Calculated properties

RbCrF6 in R-3 was studied in r2SCAN+rVV10, where its shear modulus equals 12 GPa and its Young's modulus equals 30 GPa.